Calculated properties

When Ga₂AlAs₃(110) (Cmc2₁, No. 36) (11.8 Å thick film) is calculated with HSE06@PBE, the conduction band minimum below the vacuum level is 3.54 eV. We ran PBE+D3(BJ) on the neutral Zn vacancy (site 2 of 3) in MgZn₅O₆ (R3, No. 146) (24-atom host supercell) (remark: doubtful: the moment doesn't fit the electron count, so bands are partly filled on this k-mesh) and found that its net μ_spin per cell is 1.737 Bohr magnetons and its maximum site-projected spin moment is 0.210 Bohr magnetons. When WMoTe4 (P-6m2) is calculated with vdW-DF, the calculated widest DOS gap near the Fermi level E_F is 0.802 eV and the calculated HOMO-LUMO gap is 0.802 eV. When a (001) surface slab of HfNi (~10 Å thick, outermost Hf replaced by Zr) is calculated with PW91, the density of states N(E) averaged over approximately E_F ± 0.2 eV is 0.827 states/eV per atom. We ran DFT-LDA on Sn₅GeN₈ (Pm, No. 6) (remark: doubtful: the gap is so narrow that the bands may be inverted) and found that its hole effective mass m_h* harmonically averaged over directions is 2.141 mₑ. When K₂PbP₃ (R3̄m, No. 166) is calculated with DFT (PBEsol) (remark: doubtful: it includes the strain energy of another functional's geometry), the mixing energy relative to KPb₂ and KP₂ in the Fd3̄m structure is 0.428 meV per atom. We ran PET-MAD-S 1.6 (machine-learned potential) on GaAlS3 (Cc) and found that its softest optical mode frequency at q = 0 (negative if unstable) is 81.12 cm-1. We ran DFT (PBE) on a neutral Hf interstitial in Hf3NbO8 (Pmm2) (24-atom cell) and found that its maximum displacement of a host atom from its unrelaxed position is 0.242 angstrom. We ran RPBE on the neutral N vacancy (next to 6 Hf) in Hf₃NbN₄ (Pm3̄m, No. 221) (32-atom host supercell) and found that its density of states N(E) averaged over approximately E_F ± 0.4 eV is 0.381 states/eV per atom. We ran r2SCAN meta-GGA on a (0001) surface slab of Li₃Bi (~8 Å thick, outermost Li replaced by Ag) and found that its calculated E_g is 0.00 eV. When a free-standing 2D crystal of Sn₂S₃Se (Cm, No. 8) (N = 2 layers) is calculated with DFT-LDA, the hole effective mass m_h* harmonically averaged over directions is 0.426 mₑ. When TaV2C3 (P-62c) is calculated with DFT (PBEsol), the total magnetic moment per atom is 0.26 μ_B/atom. We ran DFT (PBEsol) on Na2MgS2 (P-4m2) and found that its total (electronic + ionic) dielectric constant is 6.8. When a (100) surface slab of Y₂O₃ (~11 Å thick, outermost O replaced by Se) is calculated with DFT (PBEsol), the calculated E_g (direct) is 1.255 eV. We ran r²SCAN+D3(BJ)-ATM on Be substituting for B in BSb (F-43m) (1 in 16) and found that its energy of substitution is -0.14 eV. When FeNi2O4 (Fd-3m) is calculated with rSCAN (remark: doubtful), the density of states N(E) averaged over approximately E_F ± 0.4 eV is 0.734 states/eV per atom. When a Cl-for-Te substitution in BaSeTe (Cc, No. 9) (with 25% chlorine) is calculated with DFT (PBEsol), the lattice constant a is 9.923 angstrom, the b is 5.032 angstrom, the length of lattice vector c is 9.681 angstrom, the ⟨d_NN⟩ at the dopant site is 2.784 angstrom and the per-atom volume change ΔV/V_0 is -3.753 %. We ran DFT (PBE) on rock salt ScN(110) (6.4 Å thick film) and found that its mean distance to the closest neighbouring atom is 2.077 angstrom, its slab thickness between the outermost nuclei is 4.530 angstrom and its shortest interatomic distance is 2.075 angstrom. We ran HSE06 hybrid DFT on FeTeS (Pmn2₁, No. 31) and found that its calculated E_g (direct) is 1.416 eV. When TiPdSi₂ (Pmn2₁, No. 31) is calculated with MACE-MPA-0 (machine-learned potential), the VRH shear modulus G is 29.83 GPa and the Young's modulus (Voigt–Reuss–Hill average) is 83.58 GPa. When a neutral Si-on-Sn antisite (4-fold site) in Sn₂GeSiO₈ (I4̄, No. 82) (24-atom supercell, elemental reference states) is calculated with DFT (PBEsol), the defect formation energy is -1.04 eV. We ran DFT (PBE) on spinel CdIn2O4 (Fd-3m) and found that its ΔE_f is -1.46 eV atom⁻¹. We ran DFT (PBEsol) on BiSb₃Se₂Te₄(010) (Cm, No. 8) (8.4 Å thick film) and found that its E_surf is 0.38 J m-2. We ran r2SCAN meta-GGA on alpha-WB(110) (I4₁/amd, No. 141) (6.7 Å thick film) (remark: doubtful: it includes the strain energy of another functional's geometry) and found that its E_surf is 2.41 J m-2.